Simulation summary

When triclinic Na3Ge3TaSi2O14 (10-2) [P1, no. 1] is calculated with DFT-r2SCAN (remark: may be polar), the specific surface energy is 1.2 J m⁻². We ran DFT-r2SCAN on MnFe7Co3Al [Pmm2] and found that its atomic volume is 12 Å³/atom. We ran DFT-r2SCAN on the (131) surface of TaGaSi [Cmcm] and found that its specific surface energy is 1.7 J m⁻². We ran DFT-r2SCAN on the (10-10) surface of Co3Ga [P63/mmc] (remark: on (10−10), next to Co) and found that its r2SCAN activation energy for dissociation of adsorbed NH3 is 1.35 eV, its ΔE‡_diss from NH3(g) (r²SCAN) is 0.73 eV, its r²SCAN co-adsorption energy of adjacent NH3 fragments is 0.11 eV and its ETS for NH3 dissociation in r2SCAN is 0.73 eV.